First-principles data

| Formula | Symmetry | System | Method | Result |
|---|---|---|---|---|
| Nb2Ta2Si3Ge | Pm, No. 6 | -1.5% biaxial strain in the (001) plane | PET-OMat-S (machine-learned potential) | elastic strain energy 3.142 meV atom⁻¹; average in-plane stress (σxx + σyy)/2 (tensile > 0) -2.087 GPa |
| zinc blende InSb | F-43m, No. 216 | -1% biaxial strain in the (111) plane | PBE | elastic strain energy 1.797 meV atom⁻¹; average in-plane stress (σxx + σyy)/2 (tensile > 0) -0.816 GPa |
| rutile TiO2 | P42/mnm, No. 136 | -1.6% uniaxial strain along [001] | Buckingham (force field) | elastic strain energy 3.011 meV atom⁻¹; σ (uniaxial, tension positive) -5.972 GPa |
| wurtzite CdTe | P63mc, No. 186 | +2% biaxial strain in the (11-20) plane | SevenNet-l3i5+D3(BJ) (machine-learned potential) | elastic strain energy 4.518 meV atom⁻¹; average in-plane stress (σxx + σyy)/2 (tensile > 0) 1.059 GPa |
| ordered CdS0.75Se0.25 | P-43m, No. 215 | -1% uniaxial strain along [110] | PET-OMAD-S (machine-learned potential) | elastic strain energy 0.360 meV atom⁻¹; σ (uniaxial, tension positive) -0.451 GPa |
| ordered Si0.5Ge0.5 | I-4m2, No. 119 | -1.6% biaxial strain in the (001) plane | PET-OMAD-S (machine-learned potential) | elastic strain energy 4.410 meV atom⁻¹; average in-plane stress (σxx + σyy)/2 (tensile > 0) -2.131 GPa |
| Li2GeO3 | Cmc21, No. 36 | +0.5% biaxial strain in the (010) plane | PBE | elastic strain energy 0.238 meV atom⁻¹; average in-plane stress (σxx + σyy)/2 (tensile > 0) 0.693 GPa |
| ordered Sn0.25Si0.75O2 | C2/m, No. 12 | -0.5% biaxial strain in the (100) plane | rigid-ion Morse (force field) | elastic strain energy 0.749 meV atom⁻¹; average in-plane stress (σxx + σyy)/2 (tensile > 0) -2.611 GPa |